Simulation summary

PdNiSi2 (P4mm); sX-LDA; density of states within about 0.2 eV of the Fermi level: 0.228 states/eV per atom; mean Fermi velocity: 9.053 10⁵ m/s
PdHgCu3 (C2/c); AM05; density of states within about 0.2 eV of the Fermi level: 0.305 states/eV per atom
tetragonal intermetallic Ti4FeAl5 (No. 123); DFT-HSE06; density of states within about 0.2 eV of the Fermi level: 0.358 states/eV per atom
tetragonal molybdenum ruthenium germanide (Mo5RuGe2) (No. 115); OFR2; density of states within about 0.2 eV of the Fermi level: 0.692 states/eV per atom
tetragonal intermetallic Sc2FeAl4Ga2 (No. 139), constrained to the Sc2FeAl4Si2 lattice; DFT-PBEsol; density of states within about 0.2 eV of the Fermi level: 0.492 states/eV per atom; shear modulus (Hill average): 53.74 GPa; Young's modulus (Hill average): 138.9 GPa; elastic constant C11: 192.7 GPa; elastic constant C12: 70.62 GPa; elastic constant C13: 65.74 GPa
monoclinic intermetallic Pt2NiAg3 (No. 12); DFT-r2SCAN; density of states within about 0.2 eV of the Fermi level: 0.564 states/eV per atom; shear modulus (Hill average): 52.17 GPa; Young's modulus (Hill average): 142.0 GPa; Poisson's ratio (Hill average): 0.361; longitudinal speed of sound in a polycrystal: 4.138 km/s; transverse speed of sound in a polycrystal: 1.931 km/s
tetragonal intermetallic Ba2PdHg3Ga4 (No. 115); HSE12s; density of states within about 0.2 eV of the Fermi level: 0.364 states/eV per atom
tetragonal Rh6SbTa (No. 123), uniaxially strained by -3.6% along [110], zero transverse strain; DFT-HSE06; density of states within about 0.2 eV of the Fermi level: 0.395 states/eV per atom; energy relative to the unstrained cell: 32.00 meV/atom; uniaxial stress, positive in tension: -20.92 GPa
tetragonal intermetallic WPt5 (No. 123), external pressure of 4 GPa; DFT-PBEsol; density of states within about 0.2 eV of the Fermi level: 1.175 states/eV per atom
monoclinic intermetallic CaMgAg2Au3 (No. 5); r2SCAN+SOC (remark: doubtful); density of states within about 0.2 eV of the Fermi level: 0.330 states/eV per atom
cubic intermetallic Fe6PtNi (No. 225); DFT-PBEsol (remark: doubtful); density of states within about 0.2 eV of the Fermi level: 1.127 states/eV per atom; spin polarisation near the Fermi level: -51.09 %
tetragonal intermetallic Mn2In3 (No. 83); PBEsol+SOC (remark: not the ground state); density of states within about 0.2 eV of the Fermi level: 0.740 states/eV per atom; largest spin moment on one atom: 3.589 μB; largest orbital moment on one atom, in size: 0.022 μB
orthorhombic intermetallic Pd2Pt2Cu (No. 63); DFT-PBEsol; density of states within about 0.2 eV of the Fermi level: 1.524 states/eV per atom; shear modulus (Hill average): 63.96 GPa; Young's modulus (Hill average): 175.7 GPa; Poisson's ratio (Hill average): 0.373; longitudinal speed of sound in a polycrystal: 4.485 km/s; transverse speed of sound in a polycrystal: 2.018 km/s
monoclinic intermetallic NbIr2 (No. 12), constrained to the CrIr2 lattice; DFT-r2SCAN; density of states within about 0.2 eV of the Fermi level: 0.783 states/eV per atom; shear modulus (Hill average): 196.9 GPa; Young's modulus (Hill average): 527.2 GPa; Poisson's ratio (Hill average): 0.339; longitudinal speed of sound in a polycrystal: 6.368 km/s; transverse speed of sound in a polycrystal: 3.145 km/s
rhombohedral AlCoGaSc4Zn (No. 160); DFT-r2SCAN; density of states within about 0.2 eV of the Fermi level: 0.432 states/eV per atom; spin polarisation near the Fermi level: 4.09 %; largest spin moment on one atom: 1.678 μB
orthorhombic intermetallic IrCu2Al4 (No. 65), external pressure of 4.5 GPa; v2-sregTM; density of states within about 0.2 eV of the Fermi level: 0.241 states/eV per atom
Mn2PtPdNi2 (P4/mmm); DFT-HSE06; density of states within about 0.2 eV of the Fermi level: 0.352 states/eV per atom; spin polarisation near the Fermi level: -42.34 %; elastic constant C44: 94.08 GPa; largest spin moment on one atom: 4.243 μB
TiRuAs (P-62m); DFT (LDA); density of states within about 0.2 eV of the Fermi level: 0.778 states/eV per atom
trigonal tungsten molybdenum nitride (WMo5N3) (No. 156), +1% equibiaxial strain in (0001); DFT-PBEsol; density of states within about 0.2 eV of the Fermi level: 0.577 states/eV per atom; energy relative to the unstrained cell: 4.168 meV/atom; mean in-plane stress, positive in tension: 5.293 GPa
tetragonal intermetallic Pt4NiCu3 (No. 123), +1.5% [100] uniaxial strain; DFT-PBEsol; density of states within about 0.2 eV of the Fermi level: 0.957 states/eV per atom; spin polarisation near the Fermi level: -25.82 %; largest spin moment on one atom: 0.789 μB; energy relative to the unstrained cell: 1.391 meV/atom; uniaxial stress, positive in tension: 2.362 GPa
cubic intermetallic LaZr (No. 221); HSEsol (remark: doubtful); density of states within about 0.2 eV of the Fermi level: 0.996 states/eV per atom; mean Fermi velocity: 3.783 10⁵ m/s
hexagonal intermetallic NiAuAg3In (No. 187), constrained to the NiAuCu3In lattice; LAK; density of states within about 0.2 eV of the Fermi level: 0.292 states/eV per atom
tetragonal intermetallic IrPd2 (No. 139); WC; density of states within about 0.2 eV of the Fermi level: 1.742 states/eV per atom; mean Fermi velocity: 3.218 10⁵ m/s
cubic intermetallic CrHf2Pd (No. 225); LDA (VWN); density of states within about 0.2 eV of the Fermi level: 0.754 states/eV per atom